- MoZn3 [P6_3/mmc, hexagonal], (0001) face, 15.5 Å film: HSE (remark: doubtful: it includes the strain energy of another functional's geometry) E_surf 1.93 J/m^2
- YRh2Bi2 [Pmmn, orthorhombic], (010) face, 9.5 Å film: HSE (remark: doubtful: it includes the strain energy of another functional's geometry) E_surf 0.78 J/m^2